DFT results

BaIrGa2(11-20) surface (space group R-3m, No. 166), d_slab = 8.6 Å by PET-OMat-S (machine-learned potential) -> E_surf 0.8 J/m2
MgSn2As2(11-20) surface (space group R-3m, No. 166), d_slab = 8.1 Å by SG4 (remark: doubtful: it includes the strain energy of another functional's geometry) -> E_surf 0.6 J/m2
TiTa2Nb2(110) surface (space group C2/m, No. 12), d_slab = 4.3 Å by r2SCAN -> E_surf 2.5 J/m2
NaHgPS4(100) surface (space group I-4, No. 82), d_slab = 6.3 Å by HISS (remark: doubtful: it includes the strain energy of another functional's geometry) -> E_surf 0.1 J/m2
NaLuPo2 (space group R-3m), (11-20) surface, 8.8 Å film by optPBE-vdW (remark: doubtful: it includes the strain energy of another functional's geometry) -> E_surf 0.5 J/m2
BaSr5O6(010) surface (space group C2/m, No. 12), d_slab = 11.0 Å by HSE06 -> E_surf 1.3 J/m2
Y3C(11-20) surface (space group R-3m, No. 166), d_slab = 7.1 Å by r2SCAN+SOC -> E_surf 1.1 J/m2
SrLa4Se5(100) surface (space group I4/mmm, No. 139), d_slab = 8.5 Å by r2SCAN+D3(BJ) (remark: doubtful: it includes the strain energy of another functional's geometry) -> E_surf 1.1 J/m2
PdAg3(100) surface (space group Pmmn, No. 59), d_slab = 7.0 Å by r2SCAN+SOC -> E_surf 1.1 J/m2
zircon ScVO4(110) surface, d_slab = 4.8 Å by HSE06 -> E_surf 0.7 J/m2
ordered In0.25Al0.75As0.25Sb0.75(010) surface (space group Cm, No. 8), d_slab = 6.5 Å by optPBE-vdW (remark: doubtful: it includes the strain energy of another functional's geometry) -> E_surf 0.6 J/m2
PbMn2O6(11-20) surface (space group P-31m, No. 162), d_slab = 9.8 Å by PBEsol (remark: not the ground state) -> E_surf 0.6 J/m2
Zr3Co2PtAl3(10-10) surface (space group P-62m, No. 189), d_slab = 12.0 Å by r2SCAN -> E_surf 2.3 J/m2
LiNbO2(11-20) surface (space group R3m, No. 160), d_slab = 5.8 Å by r2SCAN+D3(BJ) -> E_surf 2.8 J/m2
AuCuZn2(100) surface (space group Pmmn, No. 59), d_slab = 11.0 Å by HSE06 (remark: doubtful: it includes the strain energy of another functional's geometry) -> E_surf 0.9 J/m2
Y3Pd2Al (space group P4/mmm), (110) surface, 9.8 Å film by PBEsol -> E_surf 1.2 J/m2
Y6MoSb2 (space group P-62m), (10-10) surface, 21.0 Å film by PBEsol -> E_surf 1.0 J/m2
RhCo4 (space group I4/mmm), (101) surface, 10.1 Å film by PET-OMat-S (machine-learned potential) -> E_surf 2.3 J/m2
LaCuO3(001) surface (space group P2_1/c, No. 14), d_slab = 12.5 Å by r2SCAN+D4 -> E_surf 1.0 J/m2
Y2InP(11-20) surface (space group R-3m, No. 166), d_slab = 5.8 Å by HISS (remark: doubtful: it includes the strain energy of another functional's geometry) -> E_surf 1.3 J/m2
SrCu (space group R-3m), (11-20) surface, 8.5 Å film by PBEsol -> E_surf 0.7 J/m2
Ti2VSn(110) surface (space group P4/mmm, No. 123), d_slab = 4.7 Å by HSE03 (remark: doubtful: it includes the strain energy of another functional's geometry) -> E_surf 1.2 J/m2
Pb3CdSeTe3(010) surface (space group Amm2, No. 38), d_slab = 22.0 Å by HISS (remark: doubtful: it includes the strain energy of another functional's geometry) -> E_surf 0.4 J/m2
WRu2Zn (space group Fm-3m), (110) surface, 4.3 Å film by PBEsol -> E_surf 2.6 J/m2
HfSb2(101) surface (space group I4/mcm, No. 140), d_slab = 4.5 Å by HSE06 (remark: doubtful: it includes the strain energy of another functional's geometry) -> E_surf 1.0 J/m2
ordered Ba0.5Ca0.5Te2(100) surface (space group P4/nbm, No. 125), d_slab = 10.3 Å by N12 (remark: doubtful: it includes the strain energy of another functional's geometry) -> E_surf 0.4 J/m2
Pd2Ni(010) surface (space group Immm, No. 71), d_slab = 9.2 Å by r2SCAN -> E_surf 1.9 J/m2
Ag2Cu7(110) surface (space group I4/mmm, No. 139), d_slab = 7.7 Å by LDA (remark: doubtful: it includes the strain energy of another functional's geometry) -> E_surf 1.7 J/m2
Ra2CaSeO6(110) surface (space group Fm-3m, No. 225), d_slab = 11.7 Å by r2SCAN -> E_surf 1.2 J/m2
Ti4AuZnC2(11-20) surface (space group P-6m2, No. 187), d_slab = 7.6 Å by HSE06 (remark: doubtful: it includes the strain energy of another functional's geometry) -> E_surf 2.2 J/m2
YZrGe(100) surface (space group I4/mmm, No. 139), d_slab = 8.2 Å by HSE12s (remark: doubtful: it includes the strain energy of another functional's geometry) -> E_surf 1.5 J/m2
CsAcSSe(11-20) surface (space group R3m, No. 160), d_slab = 4.5 Å by r2SCAN -> E_surf 0.5 J/m2